Computed values

DFT-r2SCAN predicts that the Pt$_{5}$SnSi (113) surface [No. 123] has a WF of 5.04 eV.
DFT-r2SCAN gives the Ti$_{8}$GeSi$_{7}$ (1$\bar{1}$1) surface [No. 2] a WF of 4.44 eV.
DFT-r2SCAN gives the CaY$_{2}$Rh$_{2}$GeSi$_{2}$ (010) surface [No. 63] a WF of 2.94 eV.
DFT-r2SCAN gives the (10-12) surface of K3Pd8Hg [P63/mmc] a WF of 3.47 eV.